At the r2SCAN level, O-site F complexed with Zn-site Sn in zincite (zinc monoxide) (in the q = +1 charge state) (remark: such values missed their lab check, which had only other elements) shows an initial-state Zn 2p ΔBE referenced to the defect-free host (1 atom, distance to defect center 2.3 Å, algebraic minimum over 2 nonequivalent sites at that distance) of 0.81 eV, a zinc 2p initial-state chemical shift in binding energy, referenced to the perfect lattice and averaged over the 2 atoms in the higher-valued of 2 distinct sets lying 2.3 Å from the centre of the defect of 0.87 eV, a Zn 2p binding energy shift relative to defect-free bulk in the initial-state approximation (single atom 3.2 Å from the defect centre) of 0.65 eV and an initial-state contribution to the Zn 2p XPS binding-energy shift from the pristine crystal, averaged over 3 atoms 4.0 Å from the defect centre of 0.27 eV.